B-type Tb₂O₃ | DFT-HSE06 | ε∞: 3.92 | refr. index: 1.98 | n_max − n_min: 0.038 | below-bandgap Fresnel reflectance: 0.108 | electronic contribution to the polarizability: 8.22 Å³ per formula unit; vs expt.: Tb2O3 (Ia-3): refractive index 1.964 (at 589 nm, only one index listed); Tb2O3 (cubic C-type, Ia-3): electronic permittivity 4.5
trirutile-type Li₂GeF₆ | DFT-r2SCAN | ε∞: 2.06 | ionic dielectric constant: 4.03 | refr. index: 1.43 | n_max − n_min: 0.013 | below-bandgap Fresnel reflectance: 0.032 | electronic contribution to the polarizability: 5.65 Å³ per formula unit
Zn(OH)F (Pnma) | DFT-HSE06 | ε∞: 2.61 | refr. index: 1.61 | n_max − n_min: 0.039 | below-bandgap Fresnel reflectance: 0.055 | electronic contribution to the polarizability: 3.11 Å³ per formula unit
double perovskite LiNd₂OsO₆ | r²SCAN and HSE06 | ε∞: 4.65 | ionic dielectric constant: 13.8 | refr. index: 2.16 | n_max − n_min: 0.061 | below-bandgap Fresnel reflectance: 0.134 | electronic contribution to the polarizability: 15.9 Å³ per formula unit